Simulation summary

r2SCAN+D3(BJ) run on GeSi5C6 (P-4m2) finished: calculated energy band gap = 1.71 eV
r2SCAN run on CaYPt2 (Amm2) finished: calculated energy band gap = 0.00 eV